{"formula": "added La atom in a-TiO2", "case": "net charge +3, Fermi energy at midgap, cell average over ground-state sites", "xc": "DD-PBE0 on r²SCAN geometries", "remark": "not checked against measurements; a learned potential made the glass", "E_sol vs. isolated La atom [eV]": -13.11}
{"formula": "aluminum antimonide", "sg": "F-43m", "case": "Al-site Cd at the (111) ISF, net charge -1 e", "xc": "PBEsol on rescaled r²SCAN geometries (VASP)", "remark": "not checked against measurements; uncertain by about 0.005 eV from the potential step across the fault", "dopant segregation energy at the site closest to the fault plane, taken from the side of the polar fault with the lower dopant energy, negative values meaning segregation is favored [eV]": -0.007}
{"formula": "gaseous MnI2", "case": "name: manganese diiodide", "xc": "PBE0-D3(BJ)//ωB97X-D3(BJ)", "remark": "not checked against measurements; includes a large, rough spin-orbit shift", "vertical ionization energy [eV]": 9.05}
{"formula": "amorphous multicomponent oxide with In, Ga and Zn cations in a mole ratio of 3:1:1", "case": "O atom (bonded to 2 In, 1 Ga and 1 Zn; 3.97 Å from the defect) at interstitial H (charge -1; as a hydroxyl; nearest metals In at 2.6 Å, In at 2.6 Å, In at 3.2 Å, Ga at 3.3 Å and Zn at 3.7 Å)", "xc": "LAK on r²SCAN geometries", "remark": "such values missed their lab check; a learned potential made the glass; metals trap two of the electrons, and in HSE06 such forms are almost never as stable as charge +1; the sign means little, as η is near 1", "C_Q(¹⁷O) [MHz]": -1.74}
{"formula": "amorphous multicomponent oxide with In, Ga and Zn cations in a mole ratio of 1:1:2", "case": "H atom (of a hydroxyl; nearest O at 0.998 and 1.76 Å; its O has Ga at 1.94 Å (which has 4 O), Zn at 2.05 Å (4 O), Zn at 2.21 Å (5 O)) at interstitial H (charge +1; as a hydroxyl; nearest metals Ga at 2.4 Å, Zn at 2.5 Å, Zn at 2.6 Å, Zn at 2.8 Å and Ga at 2.9 Å)", "xc": "LAK on r²SCAN geometries", "remark": "such values missed their lab check, which had only other elements; a learned potential made the glass", "C_Q(²H) [MHz]": 0.197, "EFG asymmetry parameter η": 0.04}
{"formula": "glassy Ta4N5", "case": "spin-unpolarized", "xc": "DFT (r2SCAN)", "remark": "not checked against measurements; a learned potential made the glass", "volumetric mass density [g/cm^3]": 12.26, "density of states at the Fermi level [states/(eV atom)]": 0.22}
{"formula": "hydroxylated monoclinic HfO2(-111), with 2.3 terminal OH, 2.3 bridging OH and 2.3 H2O per nm²", "case": "surface O atom (bonded to 2 H and Hf; donating an H bond to O; level with the surface's top heavy atom; one of 3 alike)", "xc": "r²SCAN on r²SCAN+rVV10 geometries", "net Bader charge of the oxygen atom in the ground state [e]": -1.35, "net Bader charge of the core-ionized oxygen atom, core-hole charge included [e]": -0.99}
{"formula": "the aqueous cleavage of the Si-H bond of SiH(SiH3)2-H (a cluster model of silicon) by F⁻ with NH4⁺", "case": "3 further explicit waters, etchant at 1 mol/L, its parts already together, associative path", "xc": "PBE0-D3(BJ)/SMD//B3LYP-D4", "remark": "this method missed its lab check; the change with temperature is unreliable", "log10 k (Eyring, per bond, k in s⁻¹, 80 °C, 1 M preassociated etchant)": -2.7}
{"formula": "loss of one H atom from adsorbed CoH(PF3)4 to the surface, forming Co(PF3)4* and H*, on Si-terminated CoSi2(111)", "xc": "optB88-vdW//rev-vdW-DF2", "remark": "this method puts whole depositions too far uphill; the surface itself rearranges", "reaction energy relative to isolated adsorbed species, without coadsorbate interactions [eV]": 0.21}
{"formula": "N2 interstitial in amorphous In-Zn oxide with a cation ratio of In:Zn = 2:1", "case": "void-adjacent site where it sits as molecular N2 in charge state 0, neither N bonded to a metal, EF at the CBM, relative to N2 gas", "xc": "HSE06 (relaxed in HSE06)", "remark": "a learned potential made the glass; not checked against measurements; without dispersion; one site in one model; the glass itself moved as HSE06 relaxed it", "charged-state formation energy (q = 0) [eV]": 1.51}
{"formula": "carbon interstitial (C_i) in the vicinity of the SiO2–4H-SiC(11-20) interface", "case": "host: amorphous SiO2, depth from interface 1: 4.7 Å, coordination at charge +2: 2 O + 1 Si, at charge -2: 1 O + 2 Si", "xc": "HISS", "remark": "one site in one model; a metastable level in HSE06; includes a wider rearrangement of the stack; the defect moves or rebonds away from this site; not converged with the cell's size; the same calculation in HSE06 missed its lab check", "position of the +2/+1 charge transition level relative to the valence-band maximum of 4H-SiC [eV]": 2.59, "position of the +1/0 charge transition level relative to the valence-band maximum of 4H-SiC [eV]": 1.05}
{"formula": "boron carbide", "sg": "Cm", "case": "S dopant on a C site, lattice site of multiplicity 2 and Wyckoff letter a, bonded to 6 B, bond lengths averaging 1.74 Å", "xc": "DD-RSH-CAM", "(2+/0) level relative to the valence band maximum [eV]": 1.89, "(2+/0) level's depth below the conduction band minimum [eV]": 2.13}
{"formula": "ion-pair dissociation of gaseous SiCl into Si⁺ and Cl⁻ by electron impact", "xc": "ωB97M-V//ωB97X-D3(BJ)", "remark": "not checked against measurements", "0 K thermochemical threshold energy [eV]": 8.78}
{"formula": "gaseous WCp(NO)", "case": "name: (cyclopentadienyl)(nitrosyl)tungsten", "xc": "B2GP-PLYP-D3(BJ)//ωB97X-D3(BJ)", "remark": "not checked against measurements; a ground state's spin is unsure; spin-contaminated", "electron affinity (vertical) [eV]": 1.35, "adiabatic electron affinity EA_ad [eV]": 1.53}
{"formula": "second intermediate in the aqueous cleavage of the Sc-O bond of Sc(OH)2(H2O)-OSc(OH)2(H2O) (a cluster model of Sc2O3) by H2O2 (keeping its O-O bond)", "case": "3 further explicit waters, etchant at 1 mol/L, a path on which the metal first binds the new group; at this point: with the bond whole and a new group other than water on the metal", "xc": "ωB97M-V/SMD//B3LYP-D4", "Wiberg index of the scissile Sc–O bond to the leaving group": 0.38, "q_IAO(central Sc) [e]": 1.32, "IAO charge on the leaving O [e]": -0.84}
{"formula": "the third transition state in the aqueous cleavage of the Si-N bond of Si(NH2)3-NHSiH3 (a cluster model of silicon nitride) by HF with H3PO4", "case": "3 further explicit waters, etchant at 1 mol/L, its parts already together, associative path; at this point: Si-O forms", "xc": "B3LYP-D4/C-PCM", "silicon–nitrogen separation along the bond to the leaving group [Å]": 1.724, "magnitude of the unstable-mode frequency [1/cm]": 87, "incipient Si–O bond length [Å]": 2.658, "angle between the incoming and leaving groups at the reaction center [deg]": 80}
{"formula": "reaction Ta(CH3O)5(g) + 2 SiH3CH3(g) → TaSi2(s) + 5 CO(g) + 19/2 H2(g) + 2 CH4(g)", "xc": "ωB97M(2) with measured sublimation enthalpies and rev-vdW-DF2's formation energy of the solid", "remark": "the same calculation in ωB97M-V missed its lab check", "ΔrH(298 K) [eV]": 6.81}
{"formula": "reaction Cu(dmap)2* → Cu(CH3N(CH3)CH2CH(CH2)O)(dmap)* + H* on Al-terminated θ-CuAl2(001) precovered with 1.6 dmap per nm²", "case": "1.83 nm² cell, dmap: 1-dimethylamino-2-propoxide", "xc": "RPBE//rev-vdW-DF2", "remark": "the layer rearranges into a higher form than its reference, and a lower one may exist; the surface itself rearranges; a lower path, on which other bonds change too, may exist", "reaction barrier measured from the adsorbed reactant [eV]": 3.28}
{"formula": "surface reaction cyclo[CCHCHCHCH](a) → CHCHCHCHC(a) on the Ru(10-15) facet", "xc": "rev-vdW-DF2", "remark": "not checked against measurements", "reaction energy relative to isolated adsorbed species, without coadsorbate interactions [eV]": -0.15}
{"formula": "isolated neutral Fe–Mo atom pair", "case": "lowest electronic state obtained, classical binary collision, repulsive part of the potential only, energy in the centre-of-mass frame", "xc": "scalar-relativistic PBE0", "remark": "not checked against measurements", "diffusion cross-section Q⁽¹⁾ at E = 100 eV [Å²]": 3.53, "diffusion cross-section Q⁽¹⁾ at E = 300 eV [Å²]": 2.32, "diffusion cross-section Q⁽¹⁾ at E = 1000 eV [Å²]": 1.35, "diffusion cross-section Q⁽¹⁾ at E = 3000 eV [Å²]": 0.714}
{"formula": "hafnon (hafnium silicate)", "case": "O vacancy, overall spin moment 1 μB when the defect charge is +1, 0 μB when it is 0", "xc": "hybrid DFT (HSE06)", "remark": "one charge is never the lowest (negative U); such values missed their lab check", "emission FWHM at 0 K for electron capture in charge state +1 [eV]": 0.58, "luminescence band width at 0 K for capture of a hole by the defect with charge 0 [eV]": 0.59}
{"formula": "SiH2I2/Ir(111), clean surface", "case": "molecular adsorbate, areal density 0.98 nm⁻²", "xc": "r²SCAN+rVV10", "remark": "at best metastable, as a reacted form is lower in r2SCAN+rVV10", "shortest I-Ir bond length between adsorbate and surface [Å]": 2.73, "largest adsorption-induced change in I-Si bond length [Å]": 0.045, "largest adsorption-induced change in Si-H bond length [Å]": 0.012}
{"formula": "TiO2 in the anatase structure with Ti-site substitution of 3 Sn per 8 f.u.", "case": "stress-free P2 structure, one SQS configuration, indexed on the ideal anatase cell with a ≤ b", "xc": "DFT (LDA)", "remark": "not checked against measurements", "lattice parameter a [Å]": 3.806, "b [Å]": 3.806, "c [Å]": 9.950, "volume per f.u. [Å3]": 36.03}
{"formula": "methylated a-SiO2 (SiOCH model) with 2.8 Si-CH3 and 1.4 OH per nm²", "case": "reaction O-[C4H12NSi]* + Ru(EtCp)(dmpd) → O-Ru(EtCp)* + [C4H12NSi]dmpd (Ru(EtCp)(dmpd) = (2,4-dimethylpentadienyl)(ethylcyclopentadienyl)ruthenium) at a full inhibitor layer of bis(dimethylamino)dimethylsilane (bound by SiMe2(NMe2)2 + H* → SiC4H12N* + C2H7N; 0.7 per nm²), 1.45 nm² surface unit cell", "xc": "optB88-vdW//r²SCAN+rVV10", "remark": "not checked against measurements; a higher saddle may lie on the way; one patch of a glass that a learned potential made; the slab may have a lower form", "transition-state energy referenced to the reactants at infinite separation [eV]": 2.26, "reaction barrier from the adsorbed state [eV]": 3.24}
{"formula": "free-standing (001)-cut membrane of rutile-structured TiO2 (P42/mnm) comprising 5 cationic layers", "case": "without adsorbed species", "xc": "PBEsol on r²SCAN+rVV10 geometries", "remark": "not checked against measurements", "surface energy per unit area (mean of both faces) [J/m2]": 1.72, "size of the vacuum-level shift from one face to the other [eV]": 0.00}
{"formula": "gas-phase reaction Co(CO)2(NO)(N2) → Co(CO)(NO)(N2) + CO", "xc": "a collision-limit estimate on PBE0-D3(BJ)", "remark": "not checked against measurements; the functionals disagree widely", "common logarithm of an upper bound on the high-pressure-limit rate constant in s⁻¹ at 200 °C": 3.5, "common logarithm of an upper bound on the high-pressure-limit rate constant in s⁻¹ at 300 °C": 6.1, "common logarithm of an upper bound on the high-pressure-limit rate constant in s⁻¹ at 400 °C": 7.9}
{"formula": "Si-O scission by HF(aq) in Si(OH)3-OSn(OH)3 (Sn silicate cluster)", "case": "associative attack at 1 molar etchant, with 3 more water molecules included explicitly", "xc": "LC-ωPBE-D3(BJ)/SMD//B3LYP-D4", "remark": "this method missed its lab check; the metal has fewer neighbors than in many solids, so may react far more easily than its film; the metal may hold too few waters; forms with a further bridge, which can be much lower, were left out", "effective activation Gibbs energy at 25 °C (maximum rise above the lowest preceding minimum, reactants included) [kJ mol⁻¹]": 63.8, "log10 of the Eyring rate constant per bond (s⁻¹) at 25 °C and 1 M etchant": 1.6}
{"formula": "otherwise Cl-terminated Si(001)-(2×1)", "case": "reaction GeH3CH3(g) → GeH2CH3* + H* (dissociative adsorption) at the two atoms of one dimer (bare Si and bare Si), surface cell area 2.36 nm²", "xc": "r²SCAN+rVV10", "R(Ge-Si) in the transition-state geometry, new bond [Å]": 3.06, "R(H-Si) in the transition-state geometry, new bond [Å]": 1.55, "R(Ge-H) in the transition-state geometry, bond broken [Å]": 1.93, "lower bound on the imaginary frequency of the transition state [1/cm]": 176}
{"formula": "amorphous multicomponent oxide with In, Ga and Zn cations in a mole ratio of 4:1:1", "case": "O atom (bonded to 1 In and 2 Zn; to 2 In and 1 Zn without the defect; 2.90 Å from the defect) at an O vacancy holding two H (charge 0; as two H on metals; the missing O was bonded to 3 In and 1 Zn; nearest metals In at 2.1 Å, In at 2.1 Å, In at 2.1 Å, In at 3.3 Å and In at 3.8 Å)", "xc": "DFT (r2SCAN)", "remark": "such values missed their lab check; a learned potential made the glass; includes a lasting rearrangement of the glass", "C_Q(¹⁷O) [MHz]": 2.50, "EFG asymmetry parameter η": 0.30}
{"formula": "amorphous multicomponent oxide with In, Ga and Zn cations in a mole ratio of 4:2:3", "case": "O atom (neighbours Ga at 1.81 Å (which has 4 O), Ga at 1.85 Å (4 O), Zn at 2.13 Å (4 O), In at 2.35 Å (6 O); 3.1 Å from the defect) at an O vacancy (charge +2; the missing O was bonded to 1 In, 1 Ga and 2 Zn; nearest metals Zn at 2.3 Å, Zn at 2.3 Å, Ga at 2.9 Å, Ga at 3.2 Å and In at 3.7 Å)", "xc": "r²SCAN with a full core hole", "remark": "such values missed their lab check; a learned potential made the glass; includes a lasting rearrangement of the glass", "O K-edge XAS onset shift vs. the same atom in the defect-free structure [eV]": 0.16, "centre-of-gravity shift of the O K-edge absorption spectrum with respect to the same atom in the defect-free cell [eV]": -0.07}
{"formula": "am-In2O3", "case": "O atom (bonded to 3 In; 2.69 Å from the defect) at an O vacancy (charge 0; the missing O was bonded to 4 In; nearest metals In at 1.8 Å, In at 2.0 Å, In at 2.6 Å, In at 3.0 Å and In at 3.7 Å)", "xc": "HSE06 on r²SCAN geometries", "remark": "such values missed their lab check; a learned potential made the glass; it may ionize in a larger cell", "C_Q(¹⁷O) [MHz]": 6.45}
{"formula": "gas-phase reaction CoCp(cod) → CoCp + cod", "case": "cod: 1,5-cyclooctadiene", "xc": "ωB97M-V//PBE0-D3(BJ)", "remark": "not checked against measurements; unsure, as CCSD(T) disagrees", "bond dissociation enthalpy, ΔH_298 [kJ mol⁻¹]": 228.4, "ΔGr at 298 K and 1 bar [kJ mol⁻¹]": 167, "ΔGr at 500 K and 1 bar [kJ mol⁻¹]": 125, "ΔGr at 700 K and 1 bar [kJ mol⁻¹]": 84}